First-principles data

Task: estimate the PBEsol result for LaAuZnAs2 in P3m1 (remark: doubtful: the cell is unstable against strain in DFT).
Answer: elastic constant C11 141.2 GPa, elastic constant C12 51.99 GPa, elastic constant C13 46.85 GPa, elastic constant C33 129.5 GPa and elastic constant C44 -41.53 GPa

Q: What does PBEsol give for ordered Na₀.₅Li₀.₅O in P-6m2, hexagonal (remark: doubtful)?
A: The elastic constant C11 is -226.2 GPa and the elastic constant C12 is 416.7 GPa.

Task: estimate the PBEsol result for GeC2N4 in Pn-3m (remark: doubtful: the cell is unstable against strain in DFT).
Answer: elastic constant C11 86.09 GPa, elastic constant C12 100.4 GPa and elastic constant C44 -18.96 GPa

Q: What does PET-OMat-S (machine-learned potential) give for GaIrCaBa in R3m, rhombohedral?
A: The elastic constant C11 is 62.87 GPa, the elastic constant C12 is 36.99 GPa, the elastic constant C13 is 17.66 GPa, the elastic constant C33 is 54.30 GPa and the elastic constant C44 is -1.44 GPa.

Task: estimate the PBEsol result for Ga₃PdRh₂Sc₃ in P-62m, hexagonal.
Answer: elastic constant C11 183.5 GPa, elastic constant C12 112.2 GPa, elastic constant C13 125.0 GPa, elastic constant C33 100.7 GPa and elastic constant C44 58.82 GPa

Q: What does PET-OMat-S (machine-learned potential) give for Nb₄GeSe₈ in F-43m, cubic?
A: The elastic constant C11 is 79.35 GPa, the elastic constant C12 is 42.40 GPa and the elastic constant C44 is -28.69 GPa.

Q: What does MACE-MPA-0 (machine-learned potential) give for CrTl₂NaCl₆ in P-3m1, trigonal?
A: The elastic constant C11 is 15.19 GPa, the elastic constant C12 is 6.51 GPa, the elastic constant C13 is -2.38 GPa, the elastic constant C33 is 12.61 GPa and the elastic constant C44 is 0.00 GPa.

Task: estimate the SevenNet-0 (machine-learned potential) result for CrKCs₂Br₆ in Fm-3m, cubic.
Answer: elastic constant C11 28.88 GPa, elastic constant C12 6.13 GPa and elastic constant C44 -0.85 GPa

Q: What does PET-OMAD-S (machine-learned potential) give for NiPtSr₂O₆ in R-3, rhombohedral?
A: The elastic constant C11 is 186.3 GPa, the elastic constant C12 is 209.4 GPa, the elastic constant C13 is 106.2 GPa, the elastic constant C33 is 226.1 GPa and the elastic constant C44 is 6.25 GPa.

Q: What does MACE-MPA-0 (machine-learned potential) give for AlCu₂Pt in F-43m, cubic?
A: The elastic constant C11 is 145.5 GPa, the elastic constant C12 is 157.2 GPa and the elastic constant C44 is 84.15 GPa.

Task: estimate the PBEsol result for HgNaPS₄ in I-4, tetragonal (remark: doubtful: the cell is unstable against strain in DFT).
Answer: elastic constant C11 31.17 GPa, elastic constant C12 18.29 GPa, elastic constant C13 21.81 GPa, elastic constant C33 28.20 GPa and elastic constant C44 -33.13 GPa

Task: estimate the PBEsol result for Zn₂CuTi₃ in P4/mmm, tetragonal (remark: doubtful: the cell is unstable against strain in DFT).
Answer: elastic constant C11 117.9 GPa, elastic constant C12 136.2 GPa, elastic constant C13 120.5 GPa, elastic constant C33 165.9 GPa and elastic constant C44 99.21 GPa

Q: What does HSE12 give for FeCo3Ga4 in P4/mmm (remark: doubtful)?
A: The elastic constant C11 is 193.7 GPa, the elastic constant C12 is 82.99 GPa, the elastic constant C13 is 85.14 GPa, the elastic constant C33 is 47.80 GPa and the elastic constant C44 is 65.03 GPa.

Task: estimate the PBEsol result for VTiAs in P4/nmm, tetragonal (remark: doubtful: the cell is unstable against strain in DFT).
Answer: elastic constant C11 189.5 GPa, elastic constant C12 212.7 GPa, elastic constant C13 108.3 GPa, elastic constant C33 330.2 GPa and elastic constant C44 79.40 GPa

Task: estimate the EAM (force field) result for NiPt₂W in I4/mmm, tetragonal.
Answer: elastic constant C11 222.0 GPa, elastic constant C12 222.8 GPa, elastic constant C13 206.3 GPa, elastic constant C33 296.2 GPa and elastic constant C44 78.45 GPa

Task: estimate the MACE-MPA-0 (machine-learned potential) result for In₄Pd in P4/nbm, tetragonal.
Answer: elastic constant C11 62.84 GPa, elastic constant C12 37.33 GPa, elastic constant C13 34.32 GPa, elastic constant C33 48.86 GPa and elastic constant C44 0.29 GPa

Task: estimate the SevenNet-0 (machine-learned potential) result for AlCr₄Nb₅ in P4/mmm, tetragonal.
Answer: elastic constant C11 279.7 GPa, elastic constant C12 161.5 GPa, elastic constant C13 162.8 GPa, elastic constant C33 246.5 GPa and elastic constant C44 -29.47 GPa

Q: What does PET-OMat-S (machine-learned potential) give for NiCuZn₄Se₈ in F-43m, cubic?
A: The elastic constant C11 is 87.18 GPa, the elastic constant C12 is 53.58 GPa, the elastic constant C44 is -109.8 GPa, the highest zone-centre vibration of the computed cell is 222.1 cm⁻¹ and the energy of mixing from Zn5NiSe8 and Cu5NiSe8 in the F-43m structure is 16.59 meV/atom.

Task: estimate the MACE-MPA-0+D3(BJ) (machine-learned potential) result for ordered Mg₀.₄Zn₀.₆S₀.₈Te₀.₂ in R3m, rhombohedral.
Answer: elastic constant C11 78.99 GPa, elastic constant C12 50.73 GPa, elastic constant C13 39.59 GPa, elastic constant C33 112.7 GPa and elastic constant C44 -63.04 GPa

Task: estimate the SevenNet-l3i5 (machine-learned potential) result for Au₂Ni₄Mn₂N in I4/mmm, tetragonal (remark: not the ground state).
Answer: elastic constant C11 170.1 GPa, elastic constant C12 185.3 GPa, elastic constant C13 153.4 GPa, elastic constant C33 186.9 GPa and elastic constant C44 48.73 GPa

Q: What does PBEsol give for Mg2LaZn4 in I4/mmm?
A: The elastic constant C11 is 122.3 GPa, the elastic constant C12 is 40.79 GPa, the elastic constant C13 is 37.71 GPa, the elastic constant C33 is 81.72 GPa and the elastic constant C44 is -13.54 GPa.

Task: estimate the SevenNet-l3i5 (machine-learned potential) result for Zn₄FeSc₅ in P4/mmm, tetragonal.
Answer: elastic constant C11 112.0 GPa, elastic constant C12 54.63 GPa, elastic constant C13 69.42 GPa, elastic constant C33 88.26 GPa and elastic constant C44 -74.29 GPa

Q: What does SevenNet-l3i5 (machine-learned potential) give for SnCoIrSc in F-43m, cubic?
A: The elastic constant C11 is 166.3 GPa, the elastic constant C12 is 169.8 GPa and the elastic constant C44 is 58.89 GPa.

Task: estimate the PET-OMat-S (machine-learned potential) result for LaAg3Sb2 in P-3m1.
Answer: elastic constant C11 118.0 GPa, elastic constant C12 53.63 GPa, elastic constant C13 37.83 GPa, elastic constant C33 85.49 GPa and elastic constant C44 7.38 GPa